Simulation summary

Q: What does DFT-PBEsol give for InGa3N4 in Cm (+3% biaxial strain in the (100) plane, other dimensions held)?
A: The energy relative to the unstrained cell is 26.56 meV/atom and the mean in-plane stress, positive in tension is 10.72 GPa.

Q: What does PET-OMat-S (machine-learned potential) give for SnPS3 in P21/c (+0.75% biaxial strain in the (001) plane)?
A: The energy relative to the unstrained cell is 0.304 meV/atom and the mean in-plane stress, positive in tension is 0.251 GPa.

Q: What does MACE-MPA-0 (machine-learned potential) give for LiNb2O5 in Cmmm (under uniaxial strain of +0.75% in the [010] direction)?
A: The energy relative to the unstrained cell is 0.147 meV/atom and the uniaxial stress, positive in tension is 0.489 GPa.

Q: What does PET-OMat-S (machine-learned potential) give for SiGe in P63mc (+1.5% shear strain between [11-20] and [1-100])?
A: The energy relative to the unstrained cell is 0.756 meV/atom and the shear stress is 0.750 GPa.

Q: What does GFN1-xTB (tight binding) give for SiSn in R3m (+1.8% shear strain between [1-100] and [11-20])?
A: The energy relative to the unstrained cell is 0.508 meV/atom and the shear stress is 0.346 GPa.

Q: What does SevenNet-l3i5 (machine-learned potential) give for Al2S3 in R-3c (+3% biaxial strain in the (0001) plane)?
A: The energy relative to the unstrained cell is 18.58 meV/atom and the mean in-plane stress, positive in tension is 5.408 GPa.

Q: What does rigid-ion Morse (force field) give for ordered Mg0.5Zn0.5O in P3m1 (under biaxial strain of +1.5% in the (0001) plane, other dimensions fixed)?
A: The energy relative to the unstrained cell is 5.042 meV/atom and the mean in-plane stress, positive in tension is 4.399 GPa.

Q: What does PET-OMat-S (machine-learned potential) give for RuSbAs in Pmn21 ((010)-plane biaxial strain: +1%)?
A: The energy relative to the unstrained cell is 2.677 meV/atom and the mean in-plane stress, positive in tension is 2.153 GPa.

Task: estimate the DFT (LDA) result for GeSi2O6 in C222 ((001)-plane biaxial strain: -1%).
Answer: energy relative to the unstrained cell 1.149 meV/atom and mean in-plane stress, positive in tension -1.116 GPa

Task: estimate the Stillinger-Weber (force field) result for a 2D sheet of WS2 (+1% in-plane biaxial strain).
Answer: energy relative to the unstrained cell 2.709 meV/atom and mean in-plane stress, positive in tension 1.498 N/m

Q: What does PET-OMat-S (machine-learned potential) give for Cu6In3Al2GaO12 in P-31m (under biaxial strain of +2% in the (0001) plane, other dimensions fixed)?
A: The energy relative to the unstrained cell is 7.638 meV/atom and the mean in-plane stress, positive in tension is 4.727 GPa.

Q: What does PET-OMat-S (machine-learned potential) give for GaB4N5 in R3m (+1% biaxial strain in the (10-10) plane)?
A: The energy relative to the unstrained cell is 3.323 meV/atom and the mean in-plane stress, positive in tension is 7.367 GPa.